Simulation summary

TaVNb2O10 (space group Pm) by GGA-PBEsol => ΔH_mix relative to TaNbO5 (P2/m) and VNbO5 (P2/m) 2.856 meV per atom